* amorphous SiO2 with 4.1 OH per nm², tris(dimethylamino)silane adsorbed on a full inhibitor layer of (dimethylamino)trimethylsilane (bound by SiMe3(NMe2) + H* → SiC3H9* + C2H7N; 2.8 per nm²), less one molecule per cell,, 1.45 nm² cell, gas at 10 Pa: transition-state theory on r2SCAN+rVV10 (remark: not checked against measurements; one patch of a glass that a learned potential made; the slab has a lower form; with estimated vibrations) log10(equilibrium coverage) of the molecularly adsorbed species at 250 °C, as a fraction of sites and with reactions neglected -8.4